r2SCAN+rVV10 run on monoclinic Sr₂PdP (P2₁/m) finished: cell volume per atom = 26.5 Å³/atom
r²SCAN run on monoclinic Ca₂YNbO₆ (P2₁/c) finished: cell volume per atom = 13.1 Å³/atom
r²SCAN run on tetragonal Y₂Pd₃GaGe₄ (P4̄m2) finished: cell volume per atom = 18.3 Å³/atom
r²SCAN run on orthorhombic Ca₂FeN₂ (Pnma) finished: cell volume per atom = 15.9 Å³/atom
r²SCAN run on orthorhombic YGaSi (Imma) finished: cell volume per atom = 19.8 Å³/atom
r²SCAN run on orthorhombic VNiAl (Cmcm) finished: cell volume per atom = 12.4 Å³/atom
r²SCAN run on hexagonal Mg₂Ru₁₂P₇ (P6̄) finished: cell volume per atom = 13.8 Å³/atom
r²SCAN run on rhombohedral CaSc₂Ni₉ (R3̄m) finished: cell volume per atom = 13.3 Å³/atom